Formula & Case & Method & Remark & Result \\
\hline
NH$_{2}$- and NH-covered beta-phase Si$_{3}$N$_{4}$(0001) (6.0 and 6.0 per nm², respectively) & O atom (in a molecule with no bond to the surface; bonded to C and Hf; O-C 1.43 Å, O-Hf 1.94 Å; one of 3 alike) of intact adsorbed Hf(OtBu)4, coverage 0.67 per nm² & PBEsol ΔSCF on r²SCAN+rVV10 geometries & its lab check passed, but had no case like this & BE(O 1s) relative to E$_{vac}$ of the surface prior to adsorption (single-line experimental calibration) 535.74 eV \\
OH-terminated m-HfO$_{2}$($\bar{1}$11) (terminal OH: 2.3 nm⁻², bridging OH: 2.3 nm⁻²) & O atom (in C5CrO5; bonded to C; O-C 1.15 Å) of the adsorbed product of the step Cr(CO)6 → Cr(CO)5* + CO, coverage 0.76 per nm² & r²SCAN ΔSCF on r²SCAN+rVV10 geometries & its lab check passed, but had no case like this; the product may have lower forms; less sure, as electrons probably drifted into a level that the hole pulls down & BE(O 1s) relative to E$_{vac}$ of the surface prior to adsorption (single-line experimental calibration) 538.11 eV; binding energy offset of the oxygen 1s photoemission peak from the substrate's own peak 2.90 eV; ΔBE_final(O 1s) vs. substrate peak 0.88 eV \\
α-cristobalite SiO$_{2}$ (101) with silanol number α$_{OH}$ = 4.9 nm⁻² (single silanols) & O atom (in C10H10O3Sc; bonded to 2 O) of the adsorbed product of the step O-Sc(C5H5)2* + O3 → O-Sc(C5H5)(C5H5O3)* (earlier: ScCp3 binds at O-H and loses Cp as CpH), coverage 0.61 per nm² & r²SCAN ΔSCF on r²SCAN+rVV10 geometries & its lab check passed, but had no case like this; the product may have lower forms; less sure, as electrons probably drifted into a level that the hole pulls down & BE(O 1s) relative to E$_{vac}$ of the surface prior to adsorption (single-line experimental calibration) 539.58 eV; binding energy offset of the oxygen 1s photoemission peak from the substrate's own peak 1.61 eV; ΔBE_final(O 1s) vs. substrate peak -1.16 eV \\
bare monoclinic ZrO2(-111) & surface O atom (bonded to 3 Zr, and to Si of the adsorbate; 0.6 Å below the adsorbate-free surface's top heavy atom) beside intact adsorbed SiH3(NiPr2), coverage 0.75 per nm² & r²SCAN ΔSCF on r²SCAN+rVV10 geometries & its lab check passed, but had no case like this & BE(O 1s) relative to E$_{vac}$ of the surface prior to adsorption (single-line experimental calibration) 535.93 eV; binding energy offset of the oxygen 1s photoemission peak from the substrate's own peak 0.78 eV; O 1s core-level shift excluding final-state screening, relative to the same line of the substrate 0.34 eV; ΔBE_final(O 1s) vs. substrate peak 0.44 eV \\
bare diamond(100), with symmetric dimers (2×1) & O atom (in C5H7O2; bonded to C, and to C of the surface) of reacted acetylacetone (enol) (split into C5H7O2 (on C) and H (on C)), coverage 0.99 per nm² & PBEsol ΔSCF on r²SCAN+rVV10 geometries & other products may be lower & BE(O 1s) relative to E$_{vac}$ of the surface prior to adsorption (single-line experimental calibration) 538.01 eV \\
Ge(100)(2×1) with 0.5 ML OH and 0.5 ML H paired on each dimer, with OH confined to one side of the row & surface O atom (bonded to Ge, and to Ti of the adsorbate; 0.1 Å above the adsorbate-free surface's top heavy atom) beside the adsorbed product of the step O-H* + Ti(OiPr)4 → O-Ti(OiPr)3* + iPrOH, coverage 0.78 per nm² & r²SCAN ΔSCF on r²SCAN+rVV10 geometries & its lab check passed, but had no case like this; the product may have lower forms & BE(O 1s) relative to E$_{vac}$ of the surface prior to adsorption (single-line experimental calibration) 534.98 eV \\
bare amorphous Al2O3 & O atom (bonded to C, and to Al of the surface) of intact adsorbed acetylacetone (enol), coverage 0.90 per nm² & r²SCAN ΔSCF on r²SCAN+rVV10 geometries & one small patch, and a learned potential made the glass; at best metastable, as a reacted form is lower & BE(O 1s) relative to E$_{vac}$ of the surface prior to adsorption (single-line experimental calibration) 537.42 eV; binding energy offset of the oxygen 1s photoemission peak from the substrate's own peak 0.55 eV; O 1s core-level shift excluding final-state screening, relative to the same line of the substrate 0.20 eV; ΔBE_final(O 1s) vs. substrate peak 0.35 eV \\
bare Cu(100) & O atom (in CO; bonded to C) of the adsorbed product of the step CoCp(CO)2 → Co(C5H5)(CO)* + CO*, coverage 0.99 per nm² & RPBE ΔSCF on r²SCAN+rVV10 geometries & its lab check passed, but had no case like this; the product may have lower forms & O 1s core-level binding energy relative to E$_{F}$ (calibrated against one experimental peak) 531.13 eV \\
clean Ru(0001) & O atom (bonded to C and Hf, and to Ru of the surface) of intact adsorbed Hf(MeCp)2Me(OMe), coverage 0.63 per nm² & RPBE ΔSCF on r²SCAN+rVV10 geometries & its lab check passed, but had no case like this; partly dissociated, with a bond stretched by over 18%; at best metastable, as a reacted form is lower & O 1s core-level binding energy relative to E$_{F}$ (calibrated against one experimental peak) 531.71 eV \\